{"formula": "amorphous mixed oxide of indium, gallium and zinc in the atomic proportions 3:2:1", "case": "O atom (bonded to 2 In and 1 Ga; to 2 In and 2 Ga without the defect; 3.10 Å from the defect) at an O vacancy holding one H (charge -1; as H on metal; the missing O was bonded to 2 In, 1 Ga and 1 Zn; nearest metals Ga at 1.6 Å, In at 2.1 Å, In at 2.2 Å, Zn at 2.9 Å and Zn at 3.0 Å)", "xc": "r2SCAN", "remark": "not checked against measurements; a learned potential made the glass; it may ionize in a larger cell; metals trap two of the electrons, and in HSE06 such forms are almost never as stable as charge +1; without the cell's charged background, about 0.2 eV higher per unit of positive charge; with the core hole its sign may differ", "initial-state chemical shift of the O 1s binding energy from its mean in the defect-free film [eV]": -0.30, "change in the atom's initial-state O 1s binding energy on introducing the defect [eV]": -0.44}
{"formula": "amorphous In-Ga-Zn oxide (In:Ga:Zn = 1:1:2)", "case": "O atom (bonded to 2 In and 2 Zn; 3.20 Å from the defect) at an O vacancy holding one H (charge -1; as H on metal; the missing O was bonded to 2 In and 2 Zn; nearest metals Zn at 1.7 Å, Zn at 2.0 Å, In at 2.1 Å, In at 2.1 Å and In at 3.1 Å)", "xc": "r2SCAN", "remark": "not checked against measurements; a learned potential made the glass; it may ionize in a larger cell; metals trap two of the electrons, and in HSE06 such forms are almost never as stable as charge +1; without the cell's charged background, about 0.2 eV higher per unit of positive charge; with the core hole its sign may differ", "initial-state chemical shift of the O 1s binding energy from its mean in the defect-free film [eV]": -0.42, "change in the atom's initial-state O 1s binding energy on introducing the defect [eV]": -0.24}
{"formula": "amorphous In-Zn oxide (In:Zn = 5:1)", "case": "O atom (bonded to 3 In; 3.84 Å from the defect) at an O vacancy holding one H (charge +1; as H on metal; the missing O was bonded to 4 In; nearest metals In at 2.0 Å, In at 2.4 Å, In at 2.4 Å, In at 2.9 Å and In at 3.4 Å)", "xc": "r2SCAN", "remark": "not checked against measurements; a learned potential made the glass; without the cell's charged background, about 0.2 eV higher per unit of positive charge; with the core hole its sign may differ", "initial-state chemical shift of the O 1s binding energy from its mean in the defect-free film [eV]": 0.27, "change in the atom's initial-state O 1s binding energy on introducing the defect [eV]": 0.04}
{"formula": "amorphous mixed oxide of indium, gallium and zinc in the atomic proportions 1:2:1", "case": "O atom (bonded to 2 Ga and 1 Zn; 3.81 Å from the defect) at an O vacancy (charge +2; the missing O was bonded to 1 In, 2 Ga and 1 Zn; nearest metals In at 2.2 Å, Ga at 2.3 Å, Ga at 2.3 Å, Zn at 2.4 Å and Ga at 3.2 Å)", "xc": "r2SCAN", "remark": "not checked against measurements; a learned potential made the glass; includes a lasting rearrangement of the glass; without the cell's charged background, about 0.2 eV higher per unit of positive charge; with the core hole its sign may differ", "initial-state chemical shift of the O 1s binding energy from its mean in the defect-free film [eV]": 0.24, "change in the atom's initial-state O 1s binding energy on introducing the defect [eV]": 0.16}